Simulation summary

SnO2:I (P42/mnm, 1.04% of O sites, [I] = 5.7×10²⁰ cm⁻³), periodic neutral doping, host r2SCAN lattice, single mirror plane at the site, without spin-orbit coupling / LAK on r2SCAN geometries (remark: not checked against measurements; another form is close in energy, and other methods may prefer it) / computed ⟨E⟩ − E_VBM of the I p gap level: 0.21 eV / computed bottom of the I p level in the gap, above the valence band edge: 0.19 eV / computed top of the I p level in the gap, above the valence band edge: 0.24 eV / electron occupancy of the I p-derived defect level in the gap: 100 % / I p gap level, fraction on I: 34 %
gaseous Cr(C6H6)(CO)3, name: (benzene)tricarbonylchromium / ωB97M-V//ωB97X-D3(BJ) / contribution of chromium 3d atomic orbitals to the molecular orbital that loses an electron on vertical ionization: 62 % / contribution of carbon 2p atomic orbitals to the molecular orbital that loses an electron on vertical ionization: 24 % / contribution of oxygen 2p atomic orbitals to the molecular orbital that loses an electron on vertical ionization: 13 % / rms radius of the hole orbital for vertical ionization: 1.7 Å
reaction SiH2I2* → SiHI2* + H* on Si-terminated C54-TiSi2(111) precovered with 3.9 (Cp) per nm², surface cell area 1.82 nm² / harmonic transition-state theory on rev-vdW-DF2 (remark: this method missed its lab check on clean surfaces' barriers; the layer has a lower arrangement that the search missed; the layer rearranges into a higher form than its reference, and a lower one may exist; any barrier to entering the layer is left out; only an estimate, as no saddle converged) / log10 of the probability of reaction per impinging gas molecule at 300 °C, provided the layer does not block it: -9.5
PtSSe(S-Pt-Se)/HfS2 in AbC BcA stacking, PtSSe on top and its atoms listed from the bottom, sites labeled bottom to top, uppercase for anions and lowercase for cations, strained to the same lattice parameter / r2SCAN+rVV10 (remark: not checked against measurements) / bilayer energy minus that of the AbC AbC stacking sequence: 19.08 meV per unit cell / distance from the top atomic plane of the lower layer to the bottom atomic plane of the upper layer: 3.079 Å / electrostatic potential offset between vacuum plateaus (top minus bottom): 690.7 mV / interlayer shear phonon frequency with the layers treated as rigid: 12.8 cm⁻¹ / rigid-layer LBM frequency: 28.7 cm⁻¹ / electron transfer from the bottom layer to the top layer: 1.44 ×10¹² cm⁻²